Calculated properties

Q: What does harmonic transition-state theory on rev-vdW-DF2 give for the reaction Ru(chd)(CO)3* → Ru(cyclo[CH2CHCHCHCHCH])(CO)3* + H* on Al/Ru-terminated RuAl(110) (chd: 1,3-cyclohexadiene) (remark: this method missed its lab check on barriers; the barrier may be far too high, as the path may not begin at the reactant's lowest pose)?
A: The log10 of the rate constant of the forward reaction in s⁻¹ at 200 °C is -2.7, the log10 of the rate constant of the forward reaction in s⁻¹ at 300 °C is 0.4, the log10 of the rate constant of the forward reaction in s⁻¹ at 400 °C is 2.5 and the log10 γ at 300 °C, γ = reaction probability per gas-surface collision is 0.0.

Q: What does HSE06 give for Mg_Hf near the a-HfO$_{2}$/a-InGaZn$_{4}$O$_{7}$ interface (d = 0.7 Å from interface 1 into a-HfO$_{2}$, local coordination 5 × O) (remark: one site in one model; a metastable level; involves a charge at which the stack's own anions bond to each other; this method missed its lab check; includes rebonding)?
A: The vertical defect level above the valence band edge of amorphous InGaZn$_{4}$O$_{7}$, charge state +1 to 0 is 3.13 eV, the energy gained by relaxing the defect in charge state 0 from the geometry of charge state +1 is 1.90 eV and the configuration coordinate displacement ΔQ for the +1/0 transition is 17.9 amu^½ Å.

Task: estimate the RPBE//rev-vdW-DF2 result for the reaction C2H4* → 2 CH2* on Al/Cu-terminated θ-CuAl2(101) (remark: not checked against measurements).
Answer: reaction energy relative to isolated adsorbed species, without coadsorbate interactions 0.41 eV

Q: What does B3LYP-D4/C-PCM give for the first transition state in the aqueous cleavage of the Si-N bond of Si(CH3)(NH2)2-NHSiH3 (a cluster model of SiCN) by F⁻ with NH4⁺ (3 further explicit waters, etchant at 1 mol/L, its parts already together, associative path; at this point: Si-F forms)?
A: The Si–N_LG distance (LG: leaving group) is 1.716 Å, the imaginary-mode frequency ν$_{i}$ (magnitude) is 114 cm-1, the incipient Si–F bond length is 2.269 Å and the bond angle between the attacking and departing groups is 77 degrees.